* Al2 As1 Ga1 N2 (I4mm): DFT (r2SCAN) (remark: doubtful: the result may have an error that comes from the set-up or the analysis) reflectance at 589 nm 14.24 %, refractive index at 589 nm 1.716, extinction coefficient at 589 nm 0.792
* Al12 Hf1 (Fm-3m): DFT (r2SCAN) reflectance at 589 nm 66.06 %, refractive index at 589 nm 3.579, extinction coefficient at 589 nm 4.606, refractive index at 193 nm 0.320, extinction coefficient at 193 nm 1.921
* Cd1 Pb1 Se1 Te1 (P4/nmm), at 3 GPa: MS-B86bl (remark: doubtful) reflectance at 589 nm 55.54 %, refractive index at 589 nm 4.968, extinction coefficient at 589 nm 3.014
* MgHfNbAg (P4mm): revTPSS reflectance at 589 nm 60.88 %, refractive index at 589 nm 2.498, extinction coefficient at 589 nm 3.648, refractive index at 193 nm 1.199, extinction coefficient at 193 nm 2.051
* InNbP2O8 (C2/m), at 9 GPa: EV93 (remark: doubtful: the result may have an error that comes from the set-up or the analysis) reflectance at 589 nm 6.360 %, refractive index at 589 nm 1.670, extinction coefficient at 589 nm 0.071
* epsilon-iron monosilicide (P213), -4.5% biaxial strain in the (110) plane: hybrid DFT (HSE06) (remark: doubtful: two programs disagree under PBEsol) reflectance at 589 nm 39.36 %, refractive index at 589 nm 4.332, extinction coefficient at 589 nm 0.378, refractive index at 193 nm 2.896
* Co5 Mg1 V4 (P4/mmm): DFT-PBEsol reflectance at 589 nm 59.93 %
* ordered Au2Te0.5Se2.5 (I4/m): BEEF-vdW (remark: doubtful) reflectance at 589 nm 72.31 %, extinction coefficient at 589 nm 4.505, refractive index at 193 nm 0.812
* Co1 La5 Sn1 (P4/mmm), -1.2% biaxial strain in the (001) plane: DFT-PBEsol reflectance at 589 nm 62.79 %, refractive index at 589 nm 2.831, extinction coefficient at 589 nm 3.970, refractive index at 193 nm 0.805, extinction coefficient at 193 nm 2.125
* Fe1 Pt4 Rh1 (Amm2), on the lattice of FeRhNi4: DFT-PBEsol reflectance at 589 nm 73.25 %, refractive index at 589 nm 2.946, extinction coefficient at 589 nm 5.338, refractive index at 193 nm 1.155, extinction coefficient at 193 nm 2.325
* Al1 Au4 Ga3 Zr4 (P-43m): DFT (r2SCAN) reflectance at 589 nm 52.72 %, refractive index at 589 nm 5.327, extinction coefficient at 589 nm 2.245, extinction coefficient at 193 nm 2.045
* AlB2-type niobium diboride (P6/mmm), +4.5% shear strain between [11-20] and [0001]: DFT (r2SCAN) reflectance at 589 nm 69.29 %, refractive index at 589 nm 2.121, extinction coefficient at 589 nm 4.230, refractive index at 193 nm 2.420, extinction coefficient at 193 nm 1.995
* 3R-niobium disulphide (R3m), at 2 GPa: r2SCAN+D3(BJ) reflectance at 589 nm 25.77 %, refractive index at 589 nm 3.026, extinction coefficient at 589 nm 0.312, refractive index at 193 nm 1.945, extinction coefficient at 193 nm 2.275
* B1 Te1 (P-3m1), on the lattice of BSe: rev-vdW-DF2 reflectance at 589 nm 33.88 %, refractive index at 589 nm 3.782, extinction coefficient at 589 nm 0.120, refractive index at 193 nm 1.830, extinction coefficient at 193 nm 2.761
* Zr2AuIn3 (R-3m): SOGGA11 reflectance at 589 nm 47.48 %, extinction coefficient at 589 nm 2.551, refractive index at 193 nm 0.894, extinction coefficient at 193 nm 2.304
* Al1 Cu4 (P213): DFT (r2SCAN) reflectance at 589 nm 68.08 %, refractive index at 589 nm 2.306, extinction coefficient at 589 nm 4.239, refractive index at 193 nm 1.067, extinction coefficient at 193 nm 1.790
* Mg7 Mn1 O8 (P4/mmm): hybrid DFT (HSE06) reflectance at 589 nm 6.150 %, refractive index at 589 nm 1.659, extinction coefficient at 589 nm 0.000, refractive index at 193 nm 1.877, extinction coefficient at 193 nm 0.035
* 18R-zinc sulphide (R3m): hybrid DFT (HSE06) reflectance at 589 nm 17.18 %, refractive index at 589 nm 2.416, refractive index at 193 nm 3.124, extinction coefficient at 193 nm 1.091; vs experiment: ZnS (sphalerite, F-43m): refractive index = 2.368 (visible)
* PbZn4S5 (I4/mmm): DFT-PBEsol reflectance at 589 nm 39.85 %, refractive index at 589 nm 3.765, extinction coefficient at 589 nm 1.526, refractive index at 193 nm 1.382, extinction coefficient at 193 nm 2.147
* Ca1 Ga1 O8 P2 (C2/m), on the lattice of BaGaP2O8: DFT (r2SCAN) reflectance at 589 nm 2.843 %, refractive index at 589 nm 1.357, extinction coefficient at 589 nm 0.177, refractive index at 193 nm 1.956, extinction coefficient at 193 nm 0.078
* C2 Cd1 Pb1 Zr4 (P-6m2), on the lattice of Zr4GeCdC2: DFT-PBEsol reflectance at 589 nm 50.97 %, refractive index at 589 nm 2.950, extinction coefficient at 589 nm 2.909, refractive index at 193 nm 1.947, extinction coefficient at 193 nm 2.164
* Br3 Cd3 Sb1 (Pm-3m): DFT (r2SCAN) reflectance at 589 nm 26.60 %, refractive index at 589 nm 2.868, extinction coefficient at 589 nm 0.818, refractive index at 193 nm 1.468, extinction coefficient at 193 nm 1.145
* Al6 Cu1 Ir2 Ni1 (Amm2), at 5 GPa: BEEF-vdW reflectance at 589 nm 44.89 %, refractive index at 589 nm 3.121, extinction coefficient at 589 nm 2.381, refractive index at 193 nm 1.881, extinction coefficient at 193 nm 2.431
* Au1 Co7 In4 (P-6m2): DFT (r2SCAN) reflectance at 589 nm 54.71 %, refractive index at 589 nm 2.362, extinction coefficient at 589 nm 3.092, refractive index at 193 nm 1.338, extinction coefficient at 193 nm 2.259